First-principles data

PBEsol gives Cu at the Σ5 symmetric tilt GB in bcc W with boundary plane (310) and tilt axis [001] (with 1.26 solute atoms per square nanometre) (remark: the same calculation in r2SCAN missed its lab check) an E_seg at the most stable site (reference: most stable site in bulk W, negative = bound) of -0.71 eV.